Calculated properties

B₂Rh₃Sc (#191) / SOGGA / lowest optical phonon at the zone centre (negative if imaginary) 17.25 cm⁻¹
Cd₂K₂OSe₂ (#12), (010) biaxial strain, ε = +3% / DFT-r2SCAN (remark: without LO-TO splitting) / top optical phonon 546 cm-1
Cu₃Ni (#65) / RPA@r2SCAN / energy relative to the I4/mmm structure 1.64 meV/atom
AlRh₂Zn (#225) / DFT-HSE06 / volume 13.2 Å³/atom
O₄Rh₂Zn (#227) / PBEsol+DMFT / largest lasting moment of a d shell in the paramagnet 0.032 μB / largest instantaneous moment of a d shell 0.975 μB
AgSc (#63) / DFT-HSE06 / density of states within about 0.2 eV of the Fermi level 0.472 states/eV per atom / mean Fermi velocity 3.468 10⁵ m/s
Br₂Ca₃IP (#123) / DFT-r2SCAN / volume 30.5 Å³/atom
NaORb (#216) / DFT-PBEsol / volume 20.3 Å³/atom